r2SCAN ΔSCF on r2SCAN+rVV10 geometries run on clean hexagonal La2O3(0001), surface O atom (bonded to O and 4 La; 2.2 Å below the adsorbate-free surface's top heavy atom) beside reacted F2 (split into 2 × F (on La)), surface coverage 0.83 nm⁻² (remark: its lab check passed, but had no case like this; the substrate's O line converged slowly; other products may be lower) finished: initial-state contribution to the substrate-referenced oxygen 1s binding-energy shift = 2.64 eV